r2SCAN meta-GGA predicts that FeH3Hf (Cmcm, No. 63) has a formation energy per atom of -0.32 eV/atom.
HSE06 hybrid DFT predicts that CaCs2F6Mg (Fm-3m, No. 225) has a formation energy per atom of -3.45 eV/atom.
r2SCAN meta-GGA predicts that LaMnNi3Pd (P63/mmc) has a formation energy per atom of -0.29 eV/atom.
r2SCAN meta-GGA gives CoZr3 (Cmcm, No. 63) (no spin) a formation energy per atom of -0.13 eV/atom.
r2SCAN+rVV10 predicts that I4SSe8V4 (P4/nmm, No. 129) has a formation energy per atom of -0.67 eV/atom.
DFT (PBE) predicts that AgLiMg2 (Fm-3m, No. 225) has a formation energy per atom of -0.22 eV/atom.
r2SCAN meta-GGA gives B2C2Mg (Cmce, No. 64) a formation energy per atom of -0.23 eV/atom.
r2SCAN meta-GGA gives GaH2InSr (P3m1, No. 156) a formation energy per atom of -0.44 eV/atom.
DFT (PBE) predicts that sodium cyanate (Fdd2, No. 43) has a formation energy per atom of -0.94 eV/atom.
DFT (PBE) gives BFe3Mn3P2 (P-62m, No. 189) a formation energy per atom of -0.46 eV/atom.
r2SCAN meta-GGA predicts that Au2CsSb (R-3m, No. 166) has a formation energy per atom of -0.34 eV/atom.
r2SCAN meta-GGA gives UWCN (Pnma) a formation energy per atom of -0.83 eV/atom.